First-principles data

Mg1 O5 Sn2 (Cmcm, #63) by derived from a search for surface states (r²SCAN) → share of the crystal's semilocal gap that the face keeps 98 %
(010) Ag2 S3 Se1 Si1 Zn1 surface (Cm, #8) by the study of adsorption in HSE06+D4 (starting from r²SCAN's structures) → adsorption energy of CO by HSE06+D4 -0.54 eV
Ca3 O5 Ti1 (I4/mcm, #140) by r²SCAN+rVV10 → bulk modulus 95 GPa
Bi4 Pr2 Zn1 (P-4m2, #115) by r²SCAN+rVV10 → density 9.46 g/cm³, energy above competing phases 0 meV/atom, states at Fermi level 0.30 per eV per atom
Hg1 Mg3 S4 (P-43m, #215), interstitial Na by the study of a defect (r²SCAN, against HSE06's band edges, with one trapped carrier's self-interaction removed) → defect's formation energy in mid-gap, under the growth that favours it 0.94 eV, interstitial's formation energy in mid-gap, from its element -0.90 eV
AlAsO<sub>3</sub> (aluminum arsenite) (Pnma, #62) by hybrid DFT (HSE06) → computed band gap 4.89 eV
La2OSeF2 (R-3m) by hybrid DFT (HSE06) → computed band gap 3.76 eV
InSnSe (R-3m) by r²SCAN+rVV10 → density 5.48 g/cm³, energy above competing phases 85 meV/atom, cohesive energy 3.30 eV/atom, states at Fermi level 0.07 per eV per atom
PtTe2 (P-3m1) by vdW-DF-cx → formation energy -0.38 eV/atom [experiment: formation enthalpy = -14 kcal/mol (298 K)]
Bi3 Sn3 Zr10 (P-62m, #189) by r²SCAN+rVV10 → mean energy of a set of vacancies 1.62 eV
Mo5 Ta2 (R-3m, #166) by DFT (r2SCAN) → formation energy -0.15 eV/atom
Li16 Mn7 O48 Si1 Te8 (R3, #146) by r²SCAN+U → shear modulus 120 GPa, Young's modulus 289 GPa
(131) Ge3 Ho1 Ni1 surface (Cmmm, #65), non-spin-polarized by DFT (r2SCAN) → work function 4.11 eV
Pd2 Th5 (C2/c, #15) by DFT (LDA) → density 12.18 g/cm³, energy above competing phases 70 meV/atom, states at Fermi level 1.16 per eV per atom
MgTiN2 (I-42d) by DFT (r2SCAN) → shear modulus 65 GPa, Young's modulus 170 GPa
(0001) Pt3 Sc5 surface (P6<sub>3</sub>/mcm, #193) by the study of adsorption in HSE06+D4 (starting from r²SCAN's structures) → adsorption energy of CO by HSE06+D4 -2.64 eV